DFT results

crystal; case; functional; remark; relative energy with respect to the wurtzite film [meV per formula unit]
AlN, layered hexagonal, buckling suppressed by constraint, cation-site dopants Mg (16.7%) and Si (16.7%); clamped to the wurtzite phase's (0001) plane at 0% biaxial strain, one quasi-random Al32Mg8Si8N48 cell; PBEsol; not checked against measurements; 395.4